compound	symmetry	system	method	total magnetic moment change ΔM upon vacancy formation [μB]
In2Cs8O7	P21/c	neutral O vacancy defect	r2SCAN	0.00